Calculated properties

crystal & space group & case & method & remark & specific surface energy [J m⁻²] \\
\hline
BSi$_2$As(110) & I-42d & slab thickness = 5.4 Å & HSE06 hybrid DFT & doubtful: it includes the strain energy of another functional's geometry & 1.7 \\
RbCuO2 & C2/c & (100) surface, 9.6 Å film & r2SCAN meta-GGA & - & 0.6 \\
Co5InAl4 & P4/mmm & (101) surface, 11.1 Å film & optPBE-vdW & doubtful: it includes the strain energy of another functional's geometry & 2.3 \\
hafnium indium selenide (HfInSe$_2$) & R3m & (11-20) slab, slab thickness = 3.6 Å & DFT-LDA & - & 0.7 \\
intermetallic Ta$_5$W$_4$(110) & I4/mmm & slab thickness = 13.7 Å & r2SCAN meta-GGA & - & 2.9 \\
CrTaC2 & P4/mmm & (110) surface, 4.3 Å film & MACE-MPA-0 (machine-learned potential) & - & 1.7 \\
intermetallic Fe$_2$Ir$_3$(10-11) & R-3m & slab thickness = 4.6 Å & GGA-PBEsol & - & 3.0 \\
intermetallic Ag$_2$Cu$_5$(101) & I4/mmm & slab thickness = 8.2 Å & HSE06 hybrid DFT & doubtful: it includes the strain energy of another functional's geometry & 1.3 \\
LaCu2P2 & P4/nmm & (100) surface, 8.4 Å film & DFT-LDA & doubtful: it includes the strain energy of another functional's geometry & 1.1 \\
RhZn2Ga & P63/mmc & (0001) surface, 7.9 Å film & HSE06 hybrid DFT & doubtful: it includes the strain energy of another functional's geometry & 1.1 \\
tin oxide (SnO$_2$) & Fd-3m & (001) slab, slab thickness = 11.2 Å & rigid-ion Morse (force field) & - & 1.3 \\
RhZn2Al6 & P-62m & (10-10) surface, 12.3 Å film & MACE-MPA-0 (machine-learned potential) & - & 0.9 \\
calcium iridium silicide (CaIr$_4$Si$_2$) & P4$_2$/mnm & (001) slab, slab thickness = 9.6 Å & GGA-PBEsol & - & 2.4 \\
lanthanum oxide (LaO$_2$) & Immm & (010) slab, slab thickness = 13.2 Å & r2SCAN+rVV10 & - & 0.8 \\
Nb5Te4 & I4/m & (110) surface, 21.8 Å film & SOGGA & doubtful: it includes the strain energy of another functional's geometry & 0.6 \\
In3As2Sb & Cmc21 & (110) surface, 8.6 Å film & r2SCAN meta-GGA & - & 0.4 \\
SrNi2P2 & I4/mmm & (100) surface, 15.6 Å film & GGA-PBEsol & - & 1.1 \\
intermetallic Rh$_2$Ni$_3$(001) & Immm & slab thickness = 12.8 Å & GGA-PBEsol & - & 2.5 \\
rubidium copper telluride (RbCuTe$_3$) & C2/c & (001) slab, slab thickness = 7.7 Å & PET-OMAD-S (machine-learned potential) & - & 0.2 \\
intermetallic SrPtIn$_4$(110) & Cmcm & slab thickness = 13.2 Å & PET-OMat-S (machine-learned potential) & - & 0.6 \\
intermetallic LiCaBi(100) & Pnma & slab thickness = 15.4 Å & HSE06 hybrid DFT & - & 0.9 \\
Cd$_3$HgS$_3$Se(010) & Cm & slab thickness = 4.2 Å & HSE06 hybrid DFT & - & 0.2 \\
lanthanum ruthenium iron phosphide (LaRuFeP$_2$) & I-4m2 & (100) slab, slab thickness = 5.9 Å & HSE06 hybrid DFT & doubtful: it includes the strain energy of another functional's geometry & 1.8 \\
Cd5Se4Te & I-4 & (100) surface, 19.5 Å film & GGA-PBEsol & - & 0.6 \\